## F-43m 3C-SiC with Al impurities filling 6.25% of the C sites (N_Al = 3.0×10²¹ cm⁻³), periodic array of neutral dopants, at the undoped r2SCAN lattice, no spin-orbit coupling
LAK on r2SCAN geometries results
remark: not checked against measurements; its carriers are neither clearly free nor bound; the valence band edge is ill-defined
computed mean energy of the lowest majority-spin impurity band in the gap (above the valence band edge): 0.76 eV
computed bottom of the lowest majority-spin impurity band in the gap (above the valence band edge): 0.57 eV
computed top of the lowest majority-spin impurity band in the gap (above the valence band edge): 1.43 eV
filling of the lowest majority-spin dopant-induced band inside the gap: 100 %
share on Al of the lowest majority-spin impurity band in the gap: 22 %
share on Al's neighbors of the lowest majority-spin impurity band in the gap: 33 %